Simulation summary

an O vacancy holding one H in amorphous Sn-Zn oxide (Sn:Zn = 2:1), mean over sites by HSE06 (remark: a learned potential made the glass; not checked against measurements) => ΔE_fill per H from H₂ gas, empty vacancy q = 0, filled vacancy q = +1, EF at CBM (negative = energetically favourable) -0.69 eV, ΔE_fill per H from H₂ gas, empty vacancy q = +2, filled vacancy q = +1, EF at CBM (negative = energetically favourable) -0.38 eV